DFT results

According to HSE06+D3(BJ), Pt₄ZrS₅Se₅ (P3m1, #156) has a calculated electronic band gap of 0.38 eV.
At the DFT-PBEsol level, HgZn₄Te₅ (R3m, #160) shows a lowest q = 0 optical phonon frequency ν_opt (minus sign if imaginary) of 20.86 1/cm.